First-principles data

- Ca-Co-Ga compound CaCoGa4 [No. 11], substitutional nickel on the cobalt site, sublattice concentration 1/4: DFT-HSE06 density of states N(E) averaged over approximately E_F ± 0.4 eV 0.337 states/eV per atom